DFT results

With HISS+SOC, we obtain for a (112̄0) slab of Cd₂MgSSe₂ (P3m1, trigonal) (9.7 Å film) a calculated smallest direct gap of 1.173 eV. With HSE12s, we obtain for a (100) slab of Pd₂Pt₈Rh (C2/m, monoclinic) (6.8 Å film) a density of states within about 0.2 eV of the Fermi level of 0.684 states/eV per atom. With r²SCAN, we obtain for a (001) slab of Al₂GeLa₈ (C2/m, monoclinic) (13.4 Å film) a calculated band gap of 0.0 eV. Calculations on a (0001) slab of Rh₃Ru (P6₃/mmc, hexagonal) (4.3 Å film) with PET-OMat-S (machine-learned potential) yield a surface energy of 2.1 J/m². With r²SCAN, we obtain for Br substituting for Se in a sheet of Sn2Te2Se (1 in 7) a lattice constant a of 4.201 Å, a height between the outermost atoms of 6.952 Å, a mean distance from the doped site to its 6 nearest neighbours of 3.147 Å and a change in area per atom of 0.791 %. Calculations on CHf₂Sn (R3̄m, rhombohedral) with r²SCAN yield a lattice constant a of 3.350 Å and a lattice constant c of 21.64 Å. Calculations on Al₃As₂Sb (Pmn2₁, orthorhombic) with PET-OMAD-S+D3(BJ) (machine-learned potential) yield a lowest optical phonon at the zone centre (negative if imaginary) of 48.41 cm⁻¹. Calculations on a neutral Pb_Se center in Pb₃S₃SeSn (R3m, rhombohedral) (32-atom cell) with PBEsol (remark: doubtful: the moment doesn't fit the electron count, so bands are partly filled on this k-mesh) yield a calculated gap between filled and empty levels of 0.000 eV.